[r2SCAN meta-GGA] polar orthorhombic hafnium(IV) oxide in Pca21, no. 29, La-vacancy pair (La_Hf–Vac_O), in its lowest form at each charge (remark: not checked against measurements): algebraically smallest eigenvalue of Pij, the elastic dipole tensor, in the +1 charge state with EF at the valence-band edge (positive if the crystal expands) = 7.8 eV, elastic dipole P_mid (intermediate eigenvalue, positive for outward expansion of the crystal), charge +1, EF = VBM = 12.5 eV, largest eigenvalue of the defect force-dipole tensor at charge +1, with the Fermi level at the valence band edge (positive when the defect expands the lattice) = 14.0 eV
[DD-r2SCAN] gallium(III) antimonide-I, Sb-on-Ga antisite, net spin 0 μB at charge +2 and 1 μB at charge +1: mass-weighted structural difference ΔQ = (Σ mi ΔR_i²)^½ between charge states +2 and +1 = 2.01 amu^½ Å, maximum ionic displacement between the +2 and +1 charge states = 0.07 Å
[transition-state theory on r2SCAN+rVV10] amorphous GeS2, reaction Ge-S + H2S → Ge-SH + H-S of one molecule with one Ge-S bond, at one 2.21 Å bond picked as typical, with the attacked Ge bonded to 4 S, and the leaving S to 2 Ge at an angle of 98° to the bond (remark: not checked against measurements; a learned potential made the glass; may be several orders of magnitude too high; no tunnelling or back reaction): lg k at 25 °C (rate constant k in s⁻¹, reactant molecule already beside the bond) = -3.6, log10 per-bond rate (s⁻¹, equilibrated with 1 bar of gas, 25 °C) = -17.9
[HSE06 on r2SCAN+rVV10 geometries] Y- and Nb-codoped o-HfO2 (Pca2₁), Y at 6.25% and Nb at 6.25% of the cation sublattice, (001) film at -2% biaxial strain, one quasi-random Hf28Y2Nb2O64 cell, uniform polarization reversal with oxygen crossing the cation planes, through Pbcm: calculated E_gap (at the transition state) = 4.73 eV
[HSE06 hybrid DFT] w-aluminium nitride, Be-Ge pair (Be_Al–Ge_Al), charge +1, spin 1/2, about C1 symmetry, nucleus: Al with 4 N at 1.86 to 1.90 Å, 1.89 Å from the atom with the most spin (remark: the isotropic part lacks core polarization): ²⁷Al isotropic hyperfine coupling constant = -27.4 MHz, ²⁷Al anisotropic hyperfine constant b (A∥ = a + 2b) = 1.08 MHz
[r2SCAN meta-GGA] Cr located at the Σ5 (001) twist grain boundary of fcc Rh, most stable site, one solute atom per 0.72 nm²: minimum Cr-Rh distance from the solute = 2.59 Å, net atomic charge of the Cr solute (Bader) = 1.03 e, local magnetic moment of the Cr solute from Hirshfeld analysis = 2.41 Bohr magnetons, Cr solute Voronoi volume = 13.4 Å3
[r2SCAN+rVV10//rev-vdW-DF2] Hf(NH3)Cl4* dissociation into HfCl4* and NH3* on the Hf/N-terminated HfN(100) surface (remark: the same calculation in rev-vdW-DF2 missed its lab check; no saddle was found on the path): barrier along the proposed path, relative to the adsorbed reactant = 1.27 eV
[transition-state theory with Eckart tunneling on r2SCAN-D4//ωB97X-D3(BJ)] protolytic elimination of HBr from BBr2I + HI to form BBrI2 in the gas phase (remark: the same calculation in ωB97M-V missed its lab check on rates): log10(k∞/cm³ molecule⁻¹ s⁻¹) at 100 °C = -23.8, log10(k∞/cm³ molecule⁻¹ s⁻¹) at 200 °C = -21.6, log10(k∞/cm³ molecule⁻¹ s⁻¹) at 300 °C = -20.1, log10(k∞/cm³ molecule⁻¹ s⁻¹) at 400 °C = -19.0